Simulation summary

DFT-PBEsol predicts that the (100) surface of MnFe6 in C2/m (10.1 Å film) (remark: doubtful) has a total magnetic moment per atom of 1.34 μ_B/atom.